First-principles data

At the GGA-PBEsol level, Hg₃MgSeTe₃ (R3m, no. 160) (remark: without LO-TO splitting) shows a highest Γ-point phonon frequency of 254 1/cm.
At the PET-OMat-S (machine-learned potential) level, Au₆Pd₂Cr (C2/m, no. 12) (remark: not the ground state; without LO-TO splitting) shows a highest Γ-point phonon frequency of 188 1/cm.
At the PET-OMAD-S (machine-learned potential) level, In₃Ag₃Mg (R-3, no. 148) (remark: without LO-TO splitting) shows a highest Γ-point phonon frequency of 248 1/cm.
At the GGA-PBEsol level, Pd₄HfSc₃ (R-3m, no. 166) (remark: without LO-TO splitting) shows a highest Γ-point phonon frequency of 228 1/cm.
At the GGA-PBEsol level, MgHgS2 (Cm) (remark: without LO-TO splitting) shows a highest Γ-point phonon frequency of 346 1/cm.
According to SevenNet-0 (machine-learned potential), CoFeTa₄ (I422, no. 97) (remark: without LO-TO splitting) has a highest Γ-point phonon frequency of 239 1/cm.
According to GGA-PBEsol, Zn₃Cu₂Sc₂ (C2/m, no. 12) (remark: without LO-TO splitting) has a highest Γ-point phonon frequency of 246 1/cm.
At the GGA-PBEsol level, Zr3Co2PtAl3 (P-62m) (remark: without LO-TO splitting) shows a highest Γ-point phonon frequency of 369 1/cm.
According to GGA-PBEsol, Cd₃LiCsO₄ (Cm, no. 8) (remark: without LO-TO splitting) has a highest Γ-point phonon frequency of 497 1/cm.
At the GGA-PBEsol level, AlZn₂Y₃Mg₃ (P-62m, no. 189) (remark: without LO-TO splitting) shows a highest Γ-point phonon frequency of 312 1/cm.
At the GGA-PBEsol level, Ru2AlSi (P4/mmm) (remark: without LO-TO splitting) shows a highest Γ-point phonon frequency of 393 1/cm.
According to GGA-PBEsol, Mo2RuNi (I4/mmm) (remark: without LO-TO splitting) has a highest Γ-point phonon frequency of 244 1/cm.
At the PET-MAD-S 1.6 (machine-learned potential) level, Al₂AuTi₃ (Cmmm, no. 65) (remark: without LO-TO splitting) shows a highest Γ-point phonon frequency of 338 1/cm.
According to GGA-PBEsol, Pt₃Rh₅ (P4/mmm, no. 123) (remark: without LO-TO splitting) has a highest Γ-point phonon frequency of 237 1/cm.
According to MACE-MPA-0 (machine-learned potential), Y7Pt2Se2 (Imm2) (remark: without LO-TO splitting) has a highest Γ-point phonon frequency of 164 1/cm.
According to MACE-MPA-0 (machine-learned potential), Ti₇HfN₄ (Imm2, no. 44) (remark: without LO-TO splitting) has a highest Γ-point phonon frequency of 572 1/cm.